Q: What does MACE-MPA-0 (machine-learned potential) give for vanadium tantalum boride (VTaB2) in P-6m2?
A: The polycrystalline shear modulus in the Voigt-Reuss-Hill approximation is 42.54 GPa, the E_Hill is 117.7 GPa, the elastic stiffness constant C11 is 202.8 GPa, the elastic stiffness constant C12 is 180.2 GPa, the elastic stiffness constant C13 is 70.11 GPa and the elastic stiffness constant C33 is 490.0 GPa.

Q: What does PBEsol give for gallium aluminum antimonide (GaAlSb2) in P-4m2 ((001) plane strained biaxially by +1.2%)?
A: The directionally averaged hole effective mass (harmonic mean) is 0.079 m_0, the polycrystalline shear modulus in the Voigt-Reuss-Hill approximation is 29.91 GPa, the E_Hill is 74.88 GPa, the elastic stiffness constant C11 is 94.22 GPa and the elastic stiffness constant C12 is 20.04 GPa.

Q: What does PBEsol give for TiNbAl2 in I4/mmm (remark: without LO-TO splitting)?
A: The maximum zone-center phonon frequency (no LO-TO splitting) is 315 1/cm.

Task: estimate the HSE06@PBE result for barium nitride hydride in R-3m ((0001) plane strained biaxially by +1%).
Answer: calculated min. direct gap 2.332 eV